Q: What does PBEsol on HSE06 geometries give for a Mo-on-Sn substitution in cassiterite (tin(IV) oxide) (charge 0, spin 1, about C2h symmetry, nucleus: Sn with 6 O at 2.06 to 2.08 Å, 3.2 Å from the atom with the most spin, mean of 2 alike) (remark: not a gapped ground state in this method)?
A: The net spin within the atom's Voronoi cell is 0.021 electrons.